First-principles data

crystal & space group & theory & birefringence at 589 nm, if that lies below the direct gap & refractive index at 589 nm, if that lies below the direct gap \\
\hline
scandium oxysulfide & P6₃/mmc, no. 194 & r2SCAN with independent particles and HSE06's gap, at 589 nm & 0.035 & 2.45 \\
Na₅AsS₄Br₂ & Amm2, no. 38 & r2SCAN with independent particles and HSE06's gap, at 589 nm & 0.043 & 1.92 \\
Mg₂ZnS₃ & Cc, no. 9 & r2SCAN with independent particles and HSE06's gap, at 589 nm & 0.006 & 2.13 \\
strontium gallium tantalate & I4/m, no. 87 & r2SCAN with independent particles and HSE06's gap, at 589 nm & 0.007 & 2.03 \\